Computed values

crystal, space group, case, theory, result
Sr2ZrNbO6, "P4/mmm, No. 123", -, r2SCAN meta-GGA, density of states at the Fermi level 0.264 states/eV per atom
L12 Pt3In, -, -, DFT-LDA, density of states at the Fermi level 0.790 states/eV per atom; mean Fermi velocity 3.917 10⁵ m/s
TiSnS2Se2, -, "2D slab, +4.5% biaxial strain in its plane", revPBE, density of states at the Fermi level 0.240 states/eV per atom
SrZrSi2, "Amm2, No. 38", +1% biaxial strain in the (001) plane, r2SCAN meta-GGA, density of states at the Fermi level 0.477 states/eV per atom; mean Fermi velocity 4.245 10⁵ m/s